DFT results

With HSE06@PBE, we obtain for an atomically thin sheet of Ta<sub>2</sub>Mo<sub>2</sub>O<sub>11</sub> [R-3m, no. 166] (layer count 2) an electron affinity of 5.39 eV.
Calculations on a (110)-oriented zinc-blende cadmium telluride surface (thickness t = 9.2 Å) with PBEsol+D3 yield an electron affinity of 3.72 eV. As measured, CdTe (F-43m) has an electron affinity of 4.28 eV (p-type).
With PBE+D3(BJ), we obtain for an atomically thin sheet of WMoSe<sub>4</sub> [Pmmn, no. 59] (number of layers: 1) an electron affinity of 3.67 eV.
Calculations on a (010)-oriented Ga<sub>2</sub>GeSiO<sub>7</sub> surface [Cm, no. 8] (thickness t = 12.2 Å) with LDA yield an electron affinity of 5.73 eV.
With r²SCAN, we obtain for a (11-20)-oriented MgZnO<sub>2</sub> surface [R3m, no. 160] (thickness t = 8.1 Å) an electron affinity of 3.24 eV.
Calculations on a (100)-oriented In<sub>2</sub>GaP<sub>3</sub> surface [I-4m2, no. 119] (thickness t = 6.1 Å) with HSE06@PBE yield an electron affinity of 4.56 eV.
Calculations on a sheet of PbSeO3 [P21/m] (1 layer) with LDA yield an electron affinity of 2.49 eV.
With LDA, we obtain for a (110)-oriented anatase-type zirconium dioxide surface (thickness t = 7.0 Å) an electron affinity of 2.86 eV. When ZrO2 (phase not stated) is measured, the electron affinity is 2.07 eV.